Computed values

crystal & symmetry & case & theory & remark & enthalpy of formation [eV/atom] & measured \\
\hline
Ti5GeSb2 & No. 140 & - & BEEF-vdW & doubtful: it includes the strain energy of another functional's geometry & -0.56 & - \\
V3GeO8 & Immm & - & r2SCAN & - & -2.45 & - \\
Ga2Al2B2As5P & C2 & - & vdW-DF2 & doubtful: it includes the strain energy of another functional's geometry & -0.11 & - \\
TiSn2TaS8 & No. 10 & - & rev-vdW-DF2 & doubtful: it includes the strain energy of another functional's geometry & -0.88 & - \\
Y4Ni2Ru2Ga & No. 8 & - & mBEEF & doubtful: it includes the strain energy of another functional's geometry & -0.50 & - \\
CaGe2As2 & No. 166 & - & r²SCAN+rVV10 & - & -0.49 & - \\
LaPt4Au8 & I4/mmm & - & r²SCAN+SOC & - & -0.30 & - \\
Ba2CaS3 & No. 71 & - & SCAN & doubtful: it includes the strain energy of another functional's geometry & -2.39 & - \\
tau4-FeAl3Si2 & No. 60 & - & r²SCAN+rVV10 & doubtful: it includes the strain energy of another functional's geometry & -0.16 & - \\
CaAuBi2 & I4/mmm & - & PET-OMAD-S (machine-learned potential) & - & -0.50 & - \\
Li2ReI6 & No. 162 & - & r²SCAN+rVV10 & not the ground state & -0.91 & - \\
TiSnPtSe6 & P312 & - & rVV10 & - & -0.51 & - \\
ordered Na0.5Li0.5YF4 & No. 63 & - & MS0 & doubtful: it includes the strain energy of another functional's geometry & -3.82 & - \\
Sc3Co2Si4 & No. 12 & - & PBEsol & - & -0.87 & - \\
ordered ZnP0.5Sb0.75As0.75 & No. 1 & - & HSE06 & doubtful: it includes the strain energy of another functional's geometry & -0.07 & - \\
ordered Hf1.5Ti1.5Al0.75In0.25 & No. 42 & - & MS-PBEl & doubtful: it includes the strain energy of another functional's geometry & -0.19 & - \\
MnCr2O8 & No. 147 & sheet, 1 layer & rVV10 & - & -1.76 & - \\
PtCu3Al4 & Im-3m & - & r2SCAN & - & -0.43 & - \\
ordered Ba0.5Sr0.5IrRh2In4 & No. 10 & - & PBEsol & - & -0.31 & - \\
IrCu & C2/m & - & PET-OMAD-S (machine-learned potential) & - & 0.13 & - \\
Zr2MoO6 & C2/m & - & r²SCAN+rVV10 & doubtful: it includes the strain energy of another functional's geometry & -3.20 & - \\
Ga3Al2N2Sb2P & No. 8 & - & r2SCAN & - & -0.28 & - \\
HfIrGa5 & P4/mmm & - & PBEsol & - & -0.43 & - \\
ScZrCoZn & No. 216 & - & rSCAN & - & -0.25 & - \\
MnZn4Ga8 & Immm & - & MACE-MPA-0 (machine-learned potential) & - & -0.03 & - \\
Nb11W & No. 71 & - & PET-OMat-S (machine-learned potential) & - & 0.00 & - \\
ordered Hf0.8Zr0.2SSe & No. 8 & - & mBEEF & doubtful: it includes the strain energy of another functional's geometry & -1.56 & - \\
ordered PbSe0.5Te0.5 & No. 129 & - & r²SCAN+rVV10 & doubtful: it includes the strain energy of another functional's geometry & -0.57 & - \\
ordered CuGa2S3I0.5Br0.5 & No. 1 & - & r2SCAN & - & -0.75 & - \\
RbI3 & No. 62 & - & PBEsol & - & -1.02 & formation enthalpy = -82.8 kcal/mol (298 K) \\
TaAlCo4 & F-43m & - & HSE06 & doubtful: it includes the strain energy of another functional's geometry & 0.25 & - \\
NbAu4 & No. 139 & - & r2SCAN & - & -0.10 & - \\